Calculated properties

rev-vdW-DF2 predicts that CH3CH(CH3)OH* → CH3C(CH3)OH* + H* on Rh(111) with 2.5 Me-amd per nm² (1.57 nm² cell, Me-amd: N,N'-dimethylacetamidinate) (remark: this method missed its lab check on clean surfaces' barriers; any barrier to entering the layer is left out) has an energy of the transition state relative to the gas-phase reactant of 0.25 eV. optB88-vdW//rev-vdW-DF2 predicts that the bond-breaking step NH3* → NH2* + H* on oxygen-precovered iridium (111), 9.7 O nm⁻² (periodic surface cell of 1.03 square nanometres) (remark: the same calculation in rev-vdW-DF2 missed its lab check on clean surfaces' barriers; the barrier may be too high, as the path starts above the reactants' lowest state; the layer rearranges into a higher form than its reference, and a lower one may exist; the search may have missed a lower arrangement of the layer) has an energy of the transition state relative to the gas-phase reactant of 0.75 eV and an energy of the transition state less that on the clean surface, both relative to the gas of 0.70 eV. r2SCAN+rVV10//rev-vdW-DF2 predicts that the AlCl2–Cl bond-breaking step AlCl3* → AlCl2* + Cl* on Al-terminated Al3Ta(110) with 8.6 CH3O nm⁻² preadsorbed (periodic surface cell of 1.4 square nanometres) (remark: the same calculation in rev-vdW-DF2 missed its lab check on clean surfaces' barriers; the saddle has no imaginary mode on a rigid slab; the surface itself rearranges; counts from the reactant's rearranged layer; the top may be too high, as its layer is in a higher form than the reactant's) has an energy of the transition state relative to the gas-phase reactant of 0.77 eV. RPBE//rev-vdW-DF2 predicts that the reaction MoO2(acac)2* → MoO(acac)2* + O* on Mo(110) precovered with 9.1 CO per nm² (1.75 nm² cell, acac: acetylacetonate) (remark: the barrier may be too high, as the path starts above the reactants' lowest state) has an energy of the transition state relative to the gas-phase reactant of 1.69 eV. rev-vdW-DF2 predicts that the bond-breaking step RuOF4* → RuOF3* + F* on boron-precovered ruthenium (0001), 23.6 B nm⁻² (periodic surface cell of 1.02 square nanometres) (remark: this method missed its lab check on clean surfaces' barriers; the layer has a lower arrangement that the search missed; the search may have missed a lower arrangement of the layer) has an energy of the transition state relative to the gas-phase reactant of -4.43 eV. RPBE//rev-vdW-DF2 predicts that the reaction AlI3* → AlI2* + I* on Al-terminated γ-TiAl(110) precovered with 8.8 CH3 per nm² (periodic surface cell of 1.37 square nanometres) (remark: the layer has a lower arrangement that the search missed; the barrier may be too high, as the path starts above the reactants' lowest state; the saddle has no imaginary mode on a rigid slab; the surface itself rearranges; the search may have missed a lower arrangement of the layer; may include a further rebuilding of the surface; the layer is metastable) has an energy of the transition state relative to the gas-phase reactant of 2.54 eV. rev-vdW-DF2 predicts that the reaction SiH3N(CH3)2* → N(CH3)2* + SiH3* on Si-terminated CoSi2(111) precovered with 3.4 acac per nm² (1.49 nm² cell, acac: acetylacetonate) (remark: this method missed its lab check on clean surfaces' barriers; the layer has a lower arrangement that the search missed; the surface itself rearranges; counts from the reactant's rearranged layer; the top may be too high, as its layer is in a higher form than the reactant's) has an energy of the transition state relative to the gas-phase reactant of 1.28 eV. optB88-vdW//rev-vdW-DF2 gives the reaction NiCp(NO)* → Ni(Cp)* + NO* on Ni-terminated δ-Ni2Si(100) (axes b < a < c) precovered with 3.8 Cl per nm² (periodic surface cell of 1.05 square nanometres) (remark: the same calculation in rev-vdW-DF2 missed its lab check on clean surfaces' barriers; the layer rearranges into a higher form than its reference, and a lower one may exist) an energy of the transition state relative to the gas-phase reactant of -2.00 eV and an energy of the transition state less that on the clean surface, both relative to the gas of 0.28 eV.